With DFT-PBEsol, we obtain for BrFLiRb [No. 160] a density of 3.610 g/cm³, a mean distance to the nearest neighbour of 2.628 Å, a lattice constant a of 3.928 Å, a lattice constant c of 19.75 Å and a mean distance from the F site to its 3 nearest neighbours of 2.650 Å.